Compound  System  Theory  Remark  Solute–vacancy binding energy for an adjacent Ti vacancy (positive = attraction) [eV]  Vacancy-mediated migration barrier into an adjacent Ti vacancy [eV]  Vacancy-mechanism activation energy referenced to Ti self-diffusion, ΔEm − Eb with Eb positive for attraction [eV]
Li_Ti in a-Ti42C17N41  arithmetic mean over sites  PBEsol on r²SCAN geometries  not checked against measurements; a learned potential made the glass; only 2 sites gave a value; sites were chosen for an easy hop of the host's atom  -0.03  0.37  -0.99